Calculated properties

[r2SCAN+rVV10] (201) La4Se3S surface in Cmmm, terminated by La over La2Se3S: work function = 2.30 eV
[DFT (r2SCAN)] Ta6Co16Si7 in Fm-3m, (111) surface, ending in Co over 3 Co: work function = 4.51 eV